{"formula": "melt-quenched amorphous Nb₀.₂₈₅₇O₀.₇₁₄₃", "case": "niobium-site zirconium (Zr_Nb)", "xc": "hybrid DFT (HSE06)", "remark": "this method failed its lab check; a learned potential made the glass; the carrier often lies away from the defect", "standard deviation over sites of the transition level above valence band (-1/-2) [eV]": 0.17}
{"formula": "amorphous Ge25Se45Te30", "xc": "DFT (r2SCAN)", "remark": "a learned potential made the glass", "static dielectric constant": 11.915}
{"formula": "melt-quenched amorphous Y₂O₃-doped SiO₂ (22.7 mol% Y₂O₃)", "xc": "hybrid DFT (HSE06)", "remark": "a learned potential made the glass", "calculated gap with tail states [eV]": 5.879}
{"formula": "melt-quenched amorphous Al₀.₅₃B₀.₄₇OxNy (N/(N+O) = 0.15)", "xc": "r2SCAN with HSE06's shift", "remark": "a learned potential made the glass", "calculated Tauc gap [eV]": 5.900, "refractive index at 633 nm": 1.654}